DFT results

When zinc oxide (P63mc, No. 186) (B4 structure, fully relaxed (pure) shear in the (10-11)[-12-10] system) is calculated with r2SCAN, the stored elastic energy under 21% shear deformation is 61.7 meV/atom, the stored elastic energy under 24.5% shear deformation is 81.9 meV/atom, the stored elastic energy under 26.4% shear deformation is 93.2 meV/atom, the stored elastic energy under 28% shear deformation is 102.9 meV/atom, the stored elastic energy under 28.9% shear deformation is 108.2 meV/atom and the stored elastic energy under 29.8% shear deformation is 113.0 meV/atom.

We ran PBEsol on iron (Im-3m, No. 229) ([111] tensile deformation with full transverse and shear relaxation) and found that its energy relative to the unstrained structure at 15% tensile strain is 139.9 meV/atom, its energy relative to the unstrained structure at 17.5% tensile strain is 181.5 meV/atom, its energy relative to the unstrained structure at 20% tensile strain is 226.4 meV/atom and its energy relative to the unstrained structure at 22.5% tensile strain is 273.6 meV/atom.

We ran r2SCAN on molybdenum disilicide (I4/mmm, No. 139) (C11b-type structure, isotropic in-plane tensile strain in (110), perpendicular lattice spacing optimized) (remark: past the first instability in r2SCAN) and found that its strain energy at 10% biaxial strain is 339.6 meV/atom, its strain energy at 12% biaxial strain is 457.3 meV/atom, its strain energy at 14% biaxial strain is 581.3 meV/atom, its strain energy at 16% biaxial strain is 707.9 meV/atom and its strain energy at 18% biaxial strain is 831.5 meV/atom.

When an ordered substitutional alloy with Te occupying 1/16 of the Si sites in silicon (Fd-3m, No. 227) (neutral Si15Te supercell, space group F-43m, (111)[11-2] shear, all other stress components relaxed) is calculated with r2SCAN, the stored elastic energy under 17.5% shear deformation is 48.6 meV/atom, the stored elastic energy under 21% shear deformation is 67.5 meV/atom, the stored elastic energy under 24.5% shear deformation is 89.9 meV/atom, the stored elastic energy under 28% shear deformation is 115.9 meV/atom, the stored elastic energy under 31.5% shear deformation is 145.6 meV/atom and the stored elastic energy under 35% shear deformation is 178.2 meV/atom.

When an ordered substitutional alloy with B occupying 1/6 of the Al sites in aluminum nitride (P63mc, No. 186) (wurtzite-type, uncharged Al5BN6 cell in space group P31m, [0001] tensile loading with all other stresses relaxed to zero) is calculated with r2SCAN, the energy relative to the unstrained structure at 1% tensile strain is 1.1 meV/atom, the energy relative to the unstrained structure at 2.5% tensile strain is 7.1 meV/atom, the energy relative to the unstrained structure at 5% tensile strain is 28.1 meV/atom, the energy relative to the unstrained structure at 6.2% tensile strain is 43.6 meV/atom, the energy relative to the unstrained structure at 7.5% tensile strain is 61.8 meV/atom and the energy relative to the unstrained structure at 8.1% tensile strain is 71.6 meV/atom.

We ran r2SCAN on molybdenum (Im-3m, No. 229) (pure shear stress on the (123) plane in the [-1-11] direction) and found that its stored elastic energy under 1.4% shear deformation is 1.3 meV/atom, its stored elastic energy under 3.5% shear deformation is 8.2 meV/atom, its stored elastic energy under 7% shear deformation is 32.7 meV/atom, its stored elastic energy under 10.5% shear deformation is 71.6 meV/atom, its stored elastic energy under 14% shear deformation is 121.9 meV/atom and its stored elastic energy under 17.5% shear deformation is 178.7 meV/atom.

When copper (Fm-3m, No. 225) (pure shear stress on the (110) plane in the [001] direction) is calculated with r2SCAN, the stored elastic energy under 1.4% shear deformation is 0.7 meV/atom, the stored elastic energy under 3.5% shear deformation is 4.0 meV/atom, the stored elastic energy under 7% shear deformation is 15.8 meV/atom, the stored elastic energy under 10.5% shear deformation is 35.0 meV/atom, the stored elastic energy under 14% shear deformation is 60.7 meV/atom and the stored elastic energy under 17.5% shear deformation is 91.7 meV/atom.

We ran r2SCAN on Nb (Im-3m) (in shear on (001) along [100], other stresses relaxed) and found that its stored elastic energy under 1.4% shear deformation is 0.1 meV/atom and its stored elastic energy under 3.5% shear deformation is 0.7 meV/atom.

When SiC (P63mc) (4H polytype, in uniaxial strain normal to (0001), lateral lattice held) is calculated with r2SCAN, the energy relative to the unstrained structure at 1.2% tensile strain is 2.6 meV/atom, the energy relative to the unstrained structure at 3% tensile strain is 15.8 meV/atom, the energy relative to the unstrained structure at 6% tensile strain is 60.2 meV/atom, the energy relative to the unstrained structure at 9% tensile strain is 127.1 meV/atom, the energy relative to the unstrained structure at 12% tensile strain is 210.2 meV/atom and the energy relative to the unstrained structure at 15% tensile strain is 301.5 meV/atom.

When LiNbO3 (R3c) (LiNbO3-type structure, in compression along [0001], other stresses relaxed) is calculated with r2SCAN, the elastic strain energy per atom under a compressive strain of 0.8% is 0.5 meV/atom, the elastic strain energy per atom under a compressive strain of 2% is 2.8 meV/atom, the elastic strain energy per atom under a compressive strain of 4% is 11.3 meV/atom, the elastic strain energy per atom under a compressive strain of 6% is 25.7 meV/atom, the elastic strain energy per atom under a compressive strain of 8% is 46.0 meV/atom and the elastic strain energy per atom under a compressive strain of 10% is 72.5 meV/atom.

When aluminum (Fm-3m, No. 225) ([221] tensile deformation with full transverse and shear relaxation) is calculated with r2SCAN, the energy relative to the unstrained structure at 1% tensile strain is 0.6 meV/atom, the energy relative to the unstrained structure at 2.5% tensile strain is 3.4 meV/atom, the energy relative to the unstrained structure at 5% tensile strain is 12.7 meV/atom, the energy relative to the unstrained structure at 7.5% tensile strain is 26.3 meV/atom, the energy relative to the unstrained structure at 10% tensile strain is 42.6 meV/atom and the energy relative to the unstrained structure at 12.5% tensile strain is 59.6 meV/atom.

We ran r2SCAN on gallium phosphide (F-43m, No. 216) ([110] tensile deformation with full transverse and shear relaxation) and found that its energy relative to the unstrained structure at 30% tensile strain is 439.7 meV/atom and its energy relative to the unstrained structure at 32.5% tensile strain is 484.6 meV/atom.

We ran r2SCAN on tantalum nitride (Fm-3m, No. 225) ([111] tensile deformation with full transverse and shear relaxation) (remark: in r2SCAN the structure is unstable, or nearly so, even before it's strained) and found that its energy relative to the unstrained structure at 60% tensile strain is 2075.1 meV/atom.

We ran r2SCAN on LiTaO3 (R3c) (LiNbO3-type structure, in compression along [10-10], other stresses relaxed) and found that its elastic strain energy per atom under a compressive strain of 0.8% is 0.5 meV/atom, its elastic strain energy per atom under a compressive strain of 2% is 3.2 meV/atom, its elastic strain energy per atom under a compressive strain of 4% is 12.5 meV/atom, its elastic strain energy per atom under a compressive strain of 6% is 28.6 meV/atom, its elastic strain energy per atom under a compressive strain of 8% is 51.7 meV/atom and its elastic strain energy per atom under a compressive strain of 10% is 82.4 meV/atom.

We ran r2SCAN on cobalt aluminide (Pm-3m, No. 221) ([111] tensile deformation with full transverse and shear relaxation) (remark: run without spin, though a magnetic state lies lower at the highest stress) and found that its energy relative to the unstrained structure at 30% tensile strain is 508.9 meV/atom and its energy relative to the unstrained structure at 32.5% tensile strain is 560.1 meV/atom.

When lanthanum oxide (P-3m1, No. 164) (A-type structure, in tension along [0001], other stresses relaxed) is calculated with r2SCAN, the energy relative to the unstrained structure at 1% tensile strain is 0.5 meV/atom, the energy relative to the unstrained structure at 2.5% tensile strain is 2.9 meV/atom, the energy relative to the unstrained structure at 5% tensile strain is 11.8 meV/atom, the energy relative to the unstrained structure at 7.5% tensile strain is 26.3 meV/atom, the energy relative to the unstrained structure at 10% tensile strain is 46.2 meV/atom and the energy relative to the unstrained structure at 12.5% tensile strain is 70.2 meV/atom.

When iridium (Fm-3m, No. 225) (pure shear stress on the (110) plane in the [001] direction) is calculated with r2SCAN (remark: past the first instability in r2SCAN), the stored elastic energy under 14% shear deformation is 224.9 meV/atom, the stored elastic energy under 17.5% shear deformation is 335.1 meV/atom, the stored elastic energy under 21% shear deformation is 452.7 meV/atom, the stored elastic energy under 24.5% shear deformation is 572.5 meV/atom, the stored elastic energy under 26.2% shear deformation is 630.9 meV/atom and the stored elastic energy under 28% shear deformation is 684.3 meV/atom.

We ran r2SCAN on indium (I4/mmm, No. 139) (body-centred tetragonal structure, in tension along [100], other stresses relaxed) (remark: in r2SCAN the structure is unstable, or nearly so, even before it's strained; past the peak, where the crystal may have given way) and found that its energy relative to the unstrained structure at 2.8% tensile strain is 1.0 meV/atom.

When SiO2 (P3121) (α-quartz structure, in biaxial tension in (0001), equal strains in the plane, free along its normal) is calculated with r2SCAN (remark: past the peak, where the crystal may have given way; past the first instability in r2SCAN), the strain energy at 40% biaxial strain is 1454.6 meV/atom.

When boron nitride (F-43m, No. 216) (pure shear stress on the (111) plane in the [-1-12] direction) is calculated with r2SCAN, the stored elastic energy under 1.4% shear deformation is 1.3 meV/atom, the stored elastic energy under 3.5% shear deformation is 8.3 meV/atom, the stored elastic energy under 7% shear deformation is 33.9 meV/atom, the stored elastic energy under 10.5% shear deformation is 77.8 meV/atom, the stored elastic energy under 14% shear deformation is 140.2 meV/atom and the stored elastic energy under 17.5% shear deformation is 221.4 meV/atom.

We ran r2SCAN+rVV10 on carbon (P63/mmc, No. 194) (layered graphitic form, fully relaxed tensile deformation in the [0001] direction) and found that its energy relative to the unstrained structure at 15% tensile strain is 13.6 meV/atom, its energy relative to the unstrained structure at 17.5% tensile strain is 16.7 meV/atom, its energy relative to the unstrained structure at 20% tensile strain is 19.8 meV/atom and its energy relative to the unstrained structure at 22.5% tensile strain is 22.8 meV/atom.

We ran r2SCAN on Ta (Im-3m) (in tension along [111], other stresses relaxed) (remark: the structure may change to another form before the highest stress; past the first instability in r2SCAN) and found that its energy relative to the unstrained structure at 37.5% tensile strain is 721.1 meV/atom, its energy relative to the unstrained structure at 40% tensile strain is 791.4 meV/atom and its energy relative to the unstrained structure at 42.5% tensile strain is 858.8 meV/atom.

We ran r2SCAN on an ordered alloy with S on 1 of 8 P sites in InP (F-43m) (neutral In8P7S cell of symmetry F-43m, in shear on (111) along [11-2], other stresses relaxed) and found that its stored elastic energy under 21% shear deformation is 47.8 meV/atom, its stored elastic energy under 24.5% shear deformation is 61.5 meV/atom, its stored elastic energy under 28% shear deformation is 76.5 meV/atom, its stored elastic energy under 31.5% shear deformation is 92.6 meV/atom, its stored elastic energy under 35% shear deformation is 109.5 meV/atom and its stored elastic energy under 38.5% shear deformation is 126.9 meV/atom.

We ran r2SCAN on silicon nitride (P63/m, No. 176) (β-Si3N4 prototype, balanced biaxial tensile strain in (0001), Poisson relaxation allowed along the normal) and found that its strain energy at 12% biaxial strain is 450.6 meV/atom, its strain energy at 12.8% biaxial strain is 504.6 meV/atom, its strain energy at 14% biaxial strain is 580.0 meV/atom and its strain energy at 16% biaxial strain is 698.9 meV/atom.